Simulation summary

Compound, Space group, Theory, Remark, net magnetic moment μ [μB per atom]
Ru2MnGe, Fm-3m, rVV10, in its own antiferromagnetic order, 0.00